Formula & Symmetry & Case & Theory & Cell volume per atom [A^3/atom] \\
\hline
Li$_3$RhH$_6$ & C2/m, monoclinic & - & PET-OMat-S (machine-learned potential) & 8.0 \\
ZrIr$_3$Ge$_4$ & Pm, monoclinic & - & DFT-r2SCAN & 16.8 \\
AlSBr & P2$_1$/m, monoclinic & - & r²SCAN+D3(BJ) & 26.5 \\
C11b Cr$_2$Al & I4/mmm, tetragonal & - & DFT-PBEsol & 12.2 \\
CS$_2$ & P4$_2$/mnm, tetragonal & pressure: 1.5 GPa & optB88-vdW & 22.8 \\
MnNi$_6$ & C2/m, monoclinic & - & SevenNet-l3i5 (machine-learned potential) & 10.8 \\
C$_6$F$_4$S$_4$ & P2$_1$/c, monoclinic & - & PET-MAD-S 1.6+D3(BJ) (machine-learned potential) & 15.6 \\
Cu$_2$HfSSe$_2$ & C2/m, monoclinic & uniaxial [010] strain of +1.2% & MACE-MPA-0 (machine-learned potential) & 20.9 \\
Sn$_4$Ge$_2$Se$_3$Te$_3$ & P2/m, monoclinic & pressure: 2 GPa & DFT (LDA) & 25.5 \\
Li$_2$SrO$_2$ & P$\bar{3}$m1, trigonal & - & MACE-MPA-0 (machine-learned potential) & 12.3 \\
Ag$_3$BiGa$_2$Se$_6$ & I$\bar{4}$, tetragonal & - & DFT-r2SCAN & 27.1 \\
Cr$_4$Fe$_2$AlGa & Pmmn, orthorhombic & biaxial ε$_∥$ = -1%, (010) plane & PET-OMAD-S (machine-learned potential) & 11.1 \\